First-principles data

A Cr atom occupying a Ga lattice site (Cr_{Ga}) in monoclinic indium gallium zinc oxide (InGaZnO4) (P2/m) (with its cations ordered, net spin 1 μB at charge +2 and 2 μB at charge +1) was studied in HSE06 (remark: such values missed their lab check), where its emission width at 0 K (electron capture at charge +2) equals 0.52 eV.
Within r2SCAN+rVV10, one K adatom on unsupported graphene with a four-atom hole (a C and its three first neighbours) whose 6 dangling bonds are each passivated by one H (where it lands) (remark: this method missed its lab check) is found to have a distance from the sheet's mid-plane of 2.43 Å.